First-principles data

According to HSE06, GaInHf₆N (space group #216) (remark: doubtful: it includes the strain energy of another functional's geometry) has an energy of mixing from Hf6In2N and Hf6Ga2N in the Fm-3m structure of 7.755 meV/atom.